β-AlxIn1−xGaO3 (x = 0.75)–β-AlxIn1−xGaO3 (x = 0.5) heterointerface grown on β-Al0.75In0.25GaO3(010) / a dielectric-dependent hybrid + SOC (remark: this method failed a lab check: barrier for holes) / valence band offset (first layer relative to the second layer) -0.212 eV
TiO2(101) (anatase structure)–Ni(111) interface / r2SCAN+rVV10 / equilibrium interfacial distance d_0 1.62 Å
HfN(001) (rock salt type)–La(111) interface / r2SCAN+rVV10 / ideal work of separation (W_sep) 2.34 J m-2 / effective work of adhesion min(W_sep, 2γ_metal) 1.70 J m-2 / wetting angle 0 deg / equilibrium interfacial distance d_0 2.65 Å
Ti-terminated Ti5Si3(0001) (Mn5Si3 type)–Al(001) interface / r2SCAN+rVV10 (remark: this method failed its lab check) / ideal work of separation (W_sep) 3.10 J m-2 / effective work of adhesion min(W_sep, 2γ_metal) 2.39 J m-2 / wetting angle 0 deg